Simulation summary

Q: What does PBE give for LaAgOS (lanthanum silver oxysulfide) (space group P3m1) (-1.6% equibiaxial strain in (0001))?
A: The energy relative to the unstrained cell is 8.846 meV/atom and the mean in-plane stress, positive in tension is -3.996 GPa.